Simulation summary

With r2SCAN+rVV10, we obtain for triclinic C20H19NO4S (space group No. 1) an absolute value of eQV_zz/h at the sulfur nucleus of 47.1 MHz and a highest S NQR frequency of 24.7 MHz.